Calculated properties

compound & symmetry & case & theory & remark & result \\
\hline
InGaAlP3 & P3m1 & +4.5% shear strain between [0001] and [11-20] & GFN1-xTB (tight binding) & - & E(ε) − E(0) 4.188 meV/atom; shear stress 1.291 GPa \\
BaCaTi2O6 & Amm2 & +2% biaxial strain in the (001) plane & rigid-ion Morse (force field) & doubtful & E(ε) − E(0) 10.18 meV/atom; mean in-plane stress σ$_{∥}$ (positive = tensile) 6.518 GPa \\
Al$_{2}$AsSb & R3m, no. 160 & under biaxial strain of +1.6% in the (0001) plane & PET-OMat-S+D3(BJ) (machine-learned potential) & - & E(ε) − E(0) 5.149 meV/atom; mean in-plane stress σ$_{∥}$ (positive = tensile) 1.991 GPa \\
CoGaHf & P-62m, no. 189 & under biaxial strain of -4.5% in the (10-10) plane & SevenNet-l3i5 (machine-learned potential) & - & E(ε) − E(0) 27.21 meV/atom; mean in-plane stress σ$_{∥}$ (positive = tensile) -7.234 GPa \\
In2AlGaO6 & Cm & +0.8% biaxial strain in the (001) plane & PET-OMAD-S (machine-learned potential) & - & E(ε) − E(0) 0.597 meV/atom; mean in-plane stress σ$_{∥}$ (positive = tensile) 1.025 GPa \\
SnSi5 & I-4m2 & -1.2% uniaxial strain along [100] & GFN1-xTB (tight binding) & - & E(ε) − E(0) 1.150 meV/atom; uniaxial normal stress (compression negative) -1.307 GPa \\
InN$_{7}$Sc$_{6}$ & R-3m, no. 166 & under biaxial strain of +2% in the (0001) plane & SevenNet-0 (machine-learned potential) & - & E(ε) − E(0) 10.54 meV/atom; mean in-plane stress σ$_{∥}$ (positive = tensile) 7.168 GPa \\
FeCo2 & C2/m & +1.5% uniaxial strain along [001], other dimensions held & MEAM (force field) & - & E(ε) − E(0) 3.400 meV/atom; uniaxial normal stress (compression negative) 5.980 GPa \\
Ga3NO3 & P63/m & +0.5% biaxial strain in the (0001) plane & PBEsol & - & E(ε) − E(0) 0.479 meV/atom; mean in-plane stress σ$_{∥}$ (positive = tensile) 1.361 GPa \\
O$_{5}$SnW & Pm, no. 6 & biaxially strained by +1.6% in the (001) plane, cell otherwise fixed & SevenNet-l3i5 (machine-learned potential) & - & E(ε) − E(0) 9.181 meV/atom; mean in-plane stress σ$_{∥}$ (positive = tensile) 6.181 GPa \\
AlAsGa$_{3}$P$_{3}$ & Cm, no. 8 & under biaxial strain of -1.5% in the (010) plane & PBE & - & E(ε) − E(0) 5.104 meV/atom; mean in-plane stress σ$_{∥}$ (positive = tensile) -2.523 GPa \\
Fe$_{6}$GeSi & P4/mmm, no. 123 & under biaxial strain of -1% in the (001) plane & SevenNet-0 (machine-learned potential) & - & E(ε) − E(0) 1.109 meV/atom; mean in-plane stress σ$_{∥}$ (positive = tensile) -1.539 GPa \\
Si$_{3}$Sn & R3m, no. 160 & under biaxial strain of -1.5% in the (0001) plane & PET-OMAD-S (machine-learned potential) & - & E(ε) − E(0) 4.754 meV/atom; mean in-plane stress σ$_{∥}$ (positive = tensile) -2.241 GPa \\
rutile germanium(IV) oxide & P4$_{2}$/mnm, no. 136 & under biaxial strain of +1.5% in the (001) plane & PBEsol+D3(BJ) & - & E(ε) − E(0) 4.705 meV/atom; mean in-plane stress σ$_{∥}$ (positive = tensile) 5.534 GPa \\
beta-moly disilicide & - & +2.4% axial strain along [1-100] at fixed cross-section & PET-OMAD-S (machine-learned potential) & - & E(ε) − E(0) 8.579 meV/atom; uniaxial normal stress (compression negative) 8.318 GPa \\
InPS$_{2}$Te$_{2}$ & C2, no. 5 & under biaxial strain of -1% in the (001) plane & PBE+D3(BJ) & - & E(ε) − E(0) 0.635 meV/atom; mean in-plane stress σ$_{∥}$ (positive = tensile) -0.327 GPa \\
CoFePd & P3m1, no. 156 & +1% uniaxial strain parallel to [0001] & MACE-MPA-0 (machine-learned potential) & - & E(ε) − E(0) 1.018 meV/atom; uniaxial normal stress (compression negative) 2.476 GPa \\
La$_{2}$P$_{2}$TeZn & P-6m2, no. 187 & under biaxial strain of +1.5% in the (0001) plane & PET-MAD-S 1.6 (machine-learned potential) & - & E(ε) − E(0) 3.596 meV/atom; mean in-plane stress σ$_{∥}$ (positive = tensile) 1.143 GPa \\
O$_{4}$SiSn & Cmmm, no. 65 & -0.8% uniaxial strain parallel to [100] & r2SCAN & - & E(ε) − E(0) 0.958 meV/atom; uniaxial normal stress (compression negative) -3.567 GPa \\
AsBa$_{3}$N & Pm-3m, no. 221 & +0.5% uniaxial strain parallel to [111] & r2SCAN & - & E(ε) − E(0) 0.126 meV/atom; uniaxial normal stress (compression negative) 0.312 GPa \\
In$_{2}$GaAlS$_{5}$O & Cm & -2.4% uniaxial strain along [010] & r2SCAN & - & E(ε) − E(0) 4.789 meV/atom; uniaxial normal stress (compression negative) -3.309 GPa \\
dhcp palladium & P6$_{3}$/mmc, no. 194 & under biaxial strain of +1% in the (0001) plane & PET-OMat-S (machine-learned potential) & - & E(ε) − E(0) 2.264 meV/atom; mean in-plane stress σ$_{∥}$ (positive = tensile) 2.285 GPa \\
Al$_{2}$COZr$_{6}$ & C2/m, no. 12 & under biaxial strain of -1.2% in the (001) plane & SevenNet-0 (machine-learned potential) & - & E(ε) − E(0) 3.288 meV/atom; mean in-plane stress σ$_{∥}$ (positive = tensile) -2.523 GPa \\
Ba$_{2}$O$_{9}$SrTi$_{3}$ & Pm, no. 6 & under biaxial strain of -2.4% in the (001) plane & rigid-ion Morse (force field) & doubtful & E(ε) − E(0) 11.11 meV/atom; mean in-plane stress σ$_{∥}$ (positive = tensile) -6.108 GPa \\